Within r²SCAN-D4//ωB97X-D3(BJ), gaseous CuF(dmap)⁺ (triplet, cation of: (1-dimethylamino-2-propoxo)fluorocopper) (remark: the singlet is spin-contaminated, so the true gap is probably about twice this; a ground state's spin is unsure; the ion is at best metastable) is found to have a ΔE_elec(singlet − triplet) of 0.10 eV.
Within r²SCAN-D4//ωB97X-D3(BJ), gaseous RhF4⁻ (triplet, anion of: rhodium tetrafluoride) (remark: the singlet is spin-contaminated, so the true gap is probably about twice this) is found to have a ΔE_elec(singlet − triplet) of 0.45 eV.
gaseous Ir(EtCp) (name: (ethylcyclopentadienyl)iridium) was studied in B2GP-PLYP-D3(BJ)//ωB97X-D3(BJ), where its ΔE_elec(singlet − triplet) equals 0.06 eV.
Within B2GP-PLYP-D3(BJ)//ωB97X-D3(BJ), gaseous Ni(dmap)⁻ (triplet, anion of: (1-dimethylamino-2-propoxo)nickel) (remark: the singlet is spin-contaminated, so the true gap is probably about twice this; a ground state's spin is unsure; an electronic state is unsure) is found to have a ΔE_elec(singlet − triplet) of -0.66 eV.